When the reaction HfCl4 → HfCl3* + Cl* at a full inhibitor layer of methanesulfonic acid (bound by MeSO3H → CH3SO3* + ½ H2; 6.1 per nm²) on clean W(110) (lateral cell area 1.48 nm², under 10 Pa of gas) is calculated with transition-state theory on optB88-vdW//r²SCAN+rVV10 (remark: not checked against measurements; a product has no bond to the surface, and might desorb; an inhibitor lifts off the surface, over an unknown barrier; from a constrained structure, not a true saddle; includes a rearrangement of the surface; the inhibitors move aside, over an unknown barrier; with estimated vibrations), the log10 of the reverse rate constant in s⁻¹ (250 °C) is 5.9.